Computed values

| Formula | Symmetry | Case | Functional | Remark | Result | measured |
|---|---|---|---|---|---|---|
| trigonal selenium | - | -1% biaxial strain in the (0001) plane | LDA | doubtful: the gap is so narrow that the bands may be crossed or inverted | calculated band-gap energy 0.1 eV | unstrained Se (P3121): band gap = 1.8 eV (0 K) |
| MoZrSe4 | - | sheet, on the lattice of MoReSe4 | r2SCAN | - | work function φ 5.6 eV | - |
| 4H-SiC | P63mc | - | HSE06@PBE | - | calculated band-gap energy 3.2 eV | band gap = 3.27 eV (4H, 298 K) |
| Ga4PAs2Sb | R3m | +2% biaxial strain in the (0001) plane | PBEsol | - | average volume per atom 24 Å³/atom | - |
| Gd2CuS4 | I4/mmm | - | PBEsol | - | DOS within ~0.2 eV of EF 0.187 states/eV per atom; spin polarization near the Fermi level 2.24 %; maximum site-projected spin moment 6.754 μ_B | - |
| InCuO | Cmme | - | PBEsol | - | average volume per atom 17 Å³/atom | - |
| L10 PdMn | P4/mmm | - | PBE | not the ground state; without LO-TO splitting | highest optical phonon frequency at Γ 208 cm^-1 | - |
| w-boron nitride | P63mc, No. 186 | -2.4% biaxial strain in the (0001) plane | non-SCC DFTB (tight binding) | - | softest optical mode frequency at q = 0 (negative if unstable) 467.9 cm^-1 | - |
| ZrTi3MoN5 (zirconium titanium molybdenum nitride) | R3m, No. 160 | -0.8% biaxial strain in the (0001) plane | PET-OMat-S (machine-learned potential) | - | E(ε) − E(0) 1.398 meV per atom; average in-plane stress (tensile positive) -2.840 GPa | - |
| HfZrSn4S12 (hafnium zirconium tin sulfide) | - | atomically thin sheet, +4% uniaxial strain along a shortest lattice vector, other dimensions held | PBE | - | average distance from each atom to its closest neighbor 2.598 Å; thickness t measured between outermost atomic centres 2.908 Å; shortest Hf–X distance (X in the first shell) 2.589 Å; first-shell Hf bond distance (max.) 2.591 Å | - |
| CoPd3 intermetallic | P63/mmc, No. 194 | at 4 GPa | EAM (force field) | - | average volume per atom 14 Å³/atom | - |
| InAl2P3 (indium aluminum phosphide) | P3m1, No. 156 | - | GW (G0W0 from PBE) | - | calculated band-gap energy 1.9 eV | - |
| V2TaMoP4 | P-6m2 | - | PBE | - | calculated band-gap energy 0.0 eV | - |
| Au9Ag2CuIn3 intermetallic | P3m1, No. 156 | at 2 GPa | MACE-MPA-0 (machine-learned potential) | - | average volume per atom 21 Å³/atom | - |
| Al3In3P4As2 | Cm, No. 8 | +1.6% biaxial strain in the (010) plane, other dimensions held | PBEsol | - | calculated direct band gap 1.077 eV | - |
| Li2TaNbO6 (lithium tantalum niobium oxide) | Fm-3m, No. 225 | - | PBEsol | doubtful | directionally averaged hole effective mass (harmonic mean) 1.619 m₀ | - |